Within r²SCAN+rVV10, MgCp2 adsorbed on bare GaN(10-10) (adsorbed as the whole molecule, 1.01 per square nanometre) (remark: partly dissociated, with a bond stretched by over 18%) is found to have a length of the shortest adsorbate-to-surface C-Ga bond of 2.21 Å, a length of the shortest adsorbate-to-surface Mg-N bond of 2.09 Å, a largest change in Mg-C bond length on adsorption of 1.600 Å, a largest C-C bond length change, adsorbed minus free molecule of -0.028 Å and a largest change in C-H bond length on adsorption of 0.019 Å.